First-principles data

Task: estimate the CCSD(T)//ωB97X-D3(BJ) result for the polar dissociation of an isolated HfCl(NH2) molecule to HfCl⁺ and NH2⁻ by electron impact (remark: not checked against measurements; the spin-orbit correction may lower a closed shell slightly too much).
Answer: thermochemical threshold at 0 K 10.93 eV

Task: estimate the ωB97M-V//ωB97X-D3(BJ) result for the gas-phase dissociative ionization e⁻ + SiMe(vinyl) → SiMe⁺ + C2H3 + 2 e⁻ (remark: not checked against measurements).
Answer: thermochemical threshold at 0 K 10.49 eV

Q: What does PBE0-D3(BJ)//ωB97X-D3(BJ) give for the gas-phase dissociative ionization e⁻ + WOCl4 → WCl4⁺ + O + 2 e⁻ (remark: not checked against measurements)?
A: The thermochemical threshold at 0 K is 14.02 eV.

Q: What does B2GP-PLYP-D3(BJ)//ωB97X-D3(BJ) give for the gas-phase dissociative ionization e⁻ + AlH2(OEt) → AlH2⁺ + OEt + 2 e⁻ (remark: not checked against measurements; a structure keeps a stray imaginary mode)?
A: The thermochemical threshold at 0 K is 12.02 eV.

Task: estimate the ωB97M-V//ωB97X-D3(BJ) result for the gas-phase dissociative ionization e⁻ + TeMeBr → TeMe⁺ + Br + 2 e⁻ (remark: not checked against measurements).
Answer: thermochemical threshold at 0 K 10.42 eV

Q: What does PBE0-D3(BJ)//ωB97X-D3(BJ) give for the gas-phase DI channel e⁻ + PtCl2(CO)2 → 2e⁻ + PtCl(CO)2⁺ + Cl (remark: not checked against measurements)?
A: The thermochemical threshold at 0 K is 11.78 eV.

Q: What does r2SCAN-D4//ωB97X-D3(BJ) give for the gas-phase dissociative ionization e⁻ + GeCl2(py) → GeCl2 + pyridine⁺ + 2 e⁻ (py: pyridine) (remark: not checked against measurements)?
A: The thermochemical threshold at 0 K is 9.84 eV.

Q: What does PBE0-D3(BJ)//ωB97X-D3(BJ) give for the gas-phase ion-pair formation e⁻ + ReO(OMe) → Re(OMe)⁺ + O⁻ + e⁻ (remark: not checked against measurements)?
A: The thermochemical threshold at 0 K is 12.68 eV.

Q: What does ωB97M-V//ωB97X-D3(BJ) give for gas-phase dissociative attachment (e + B(NCO)3 → NCO⁻ + B(NCO)2) (remark: not checked against measurements)?
A: The thermochemical threshold at 0 K is 2.22 eV.

Q: What does PBE0-D3(BJ)//ωB97X-D3(BJ) give for the gas-phase electron-impact dissociative ionization e + Ni(CO)2(OH2) → Ni(CO)2⁺ + H2O + 2e (remark: not checked against measurements; the double hybrid and the other functionals disagree)?
A: The thermochemical threshold at 0 K is 8.00 eV.

Q: What does B2GP-PLYP-D3(BJ)//ωB97X-D3(BJ) give for the gas-phase dissociative ionization e⁻ + SiH3(NHMe) → SiH3⁺ + NHMe + 2 e⁻ (remark: not checked against measurements)?
A: The thermochemical threshold at 0 K is 12.06 eV.

Q: What does r2SCAN-D4//ωB97X-D3(BJ) give for the gas-phase dissociative electron attachment e⁻ + Nb(NMe2)4 → Nb(NMe2)3 + NMe2⁻ (remark: not checked against measurements)?
A: The thermochemical threshold at 0 K is 2.93 eV.

Task: estimate the r2SCAN-D4//ωB97X-D3(BJ) result for the gas-phase dissociative ionization e⁻ + SnCl3(dmae) → SnCl2(dmae)⁺ + Cl + 2 e⁻ (dmae: 2-dimethylaminoethoxo) (remark: not checked against measurements).
Answer: thermochemical threshold at 0 K 10.14 eV

Task: estimate the r2SCAN-D4//ωB97X-D3(BJ) result for the gas-phase dissociative ionization e⁻ + SiPhCl2 → SiCl2 + Ph⁺ + 2 e⁻ (remark: not checked against measurements).
Answer: thermochemical threshold at 0 K 10.79 eV

Q: What does ωB97M-V//ωB97X-D3(BJ) give for the gas-phase ion-pair formation e⁻ + SiH3(dmp) → SiH2(dmp)⁺ + H⁻ + e⁻ (dmp: 3-dimethylaminopropyl) (remark: not checked against measurements)?
A: The thermochemical threshold at 0 K is 7.20 eV.

Q: What does ωB97M-V//ωB97X-D3(BJ) give for the gas-phase dissociative ionization e⁻ + TaCl3(NH2) → TaCl3 + NH2⁺ + 2 e⁻ (remark: not checked against measurements; a ground state's spin is unsure; spin-contaminated)?
A: The thermochemical threshold at 0 K is 15.12 eV.

Task: estimate the ωB97M-V//ωB97X-D3(BJ) result for the gas-phase ion-pair formation e⁻ + CH2NHMe → CH2=NH⁺ + CH3⁻ + e⁻ (parent molecule: methylaminomethyl radical) (remark: not checked against measurements).
Answer: thermochemical threshold at 0 K 10.65 eV

Q: What does CCSD(T)//ωB97X-D3(BJ) give for the gas-phase dissociative ionization e⁻ + Nb(NtBu)H → NbH + NtBu⁺ (rearranged) + 2 e⁻ (remark: not checked against measurements; some of this molecule's thresholds have a large triples correction)?
A: The thermochemical threshold at 0 K is 11.84 eV.

Task: estimate the PBE0-D3(BJ)//ωB97X-D3(BJ) result for the gas-phase ion-pair formation e⁻ + SiCl3(NH3) → SiCl2(NH3)⁺ + Cl⁻ + e⁻ (remark: not checked against measurements).
Answer: thermochemical threshold at 0 K 6.53 eV

Q: What does r2SCAN-D4//ωB97X-D3(BJ) give for the gas-phase ion-pair formation e⁻ + HfCp2Cl → HfCp2⁺ + Cl⁻ + e⁻ (remark: not checked against measurements)?
A: The thermochemical threshold at 0 K is 7.24 eV.

Q: What does ωB97M-V//ωB97X-D3(BJ) give for the gas-phase dissociative electron attachment e⁻ + AsH2(SiMe3) → AsH2⁻ + SiMe3 (remark: not checked against measurements)?
A: The thermochemical threshold at 0 K is 1.80 eV.

Q: What does PBE0-D3(BJ)//ωB97X-D3(BJ) give for the gas-phase dissociative ionization e⁻ + BBr3(OMe2) → BBr2(OMe2)⁺ + Br + 2 e⁻ (remark: not checked against measurements)?
A: The thermochemical threshold at 0 K is 9.40 eV.

Task: estimate the r2SCAN-D4//ωB97X-D3(BJ) result for the gas-phase ion-pair formation e⁻ + MoO2Br → MoOBr⁺ + O⁻ + e⁻ (remark: not checked against measurements).
Answer: thermochemical threshold at 0 K 13.21 eV

Task: estimate the PBE0-D3(BJ)//ωB97X-D3(BJ) result for dissociative ionization of gaseous SiF2(OSiH3) into SiF(OSiH3) + F⁺ + 2 e⁻ by electron impact (remark: not checked against measurements).
Answer: thermochemical threshold at 0 K 22.00 eV

Task: estimate the r2SCAN-D4//ωB97X-D3(BJ) result for the gas-phase dissociative electron attachment e⁻ + SiOF2 → SiOF + F⁻ (remark: not checked against measurements).
Answer: thermochemical threshold at 0 K 2.75 eV

Task: estimate the r2SCAN-D4//ωB97X-D3(BJ) result for the gas-phase DI channel e⁻ + SiHFCl → 2e⁻ + SiHF⁺ + Cl (remark: not checked against measurements).
Answer: thermochemical threshold at 0 K 12.96 eV

Task: estimate the ωB97M-V//ωB97X-D3(BJ) result for the gas-phase dissociative ionization e⁻ + SiFCl2I → SiCl2I⁺ + F + 2 e⁻ (remark: not checked against measurements).
Answer: thermochemical threshold at 0 K 14.01 eV

Q: What does PBE0-D3(BJ)//ωB97X-D3(BJ) give for the loss of H⁻ from CH3CHF2 on gas-phase electron attachment to leave neutral CH3CF2 (parent molecule: 1,1-difluoroethane) (remark: not checked against measurements)?
A: The thermochemical threshold at 0 K is 3.49 eV.

Task: estimate the r2SCAN-D4//ωB97X-D3(BJ) result for the gas-phase dissociative electron attachment e⁻ + OsF3 → OsF2 + F⁻ (remark: not checked against measurements).
Answer: thermochemical threshold at 0 K 0.85 eV

Task: estimate the r2SCAN-D4//ωB97X-D3(BJ) result for dissociative ionization of gaseous AlOCl into AlCl + O⁺ + 2 e⁻ by electron impact (remark: not checked against measurements).
Answer: thermochemical threshold at 0 K 18.24 eV

Task: estimate the PBE0-D3(BJ)//ωB97X-D3(BJ) result for the gas-phase dissociative ionization e⁻ + B2Cl4 → BCl2⁺ + BCl2 + 2 e⁻ (parent molecule: diboron tetrachloride) (remark: not checked against measurements).
Answer: thermochemical threshold at 0 K 11.62 eV

Q: What does PBE0-D3(BJ)//ωB97X-D3(BJ) give for the gas-phase ion-pair formation e⁻ + GaMe(SH) → Ga(SH)⁺ + CH3⁻ + e⁻ (remark: not checked against measurements)?
A: The thermochemical threshold at 0 K is 10.08 eV.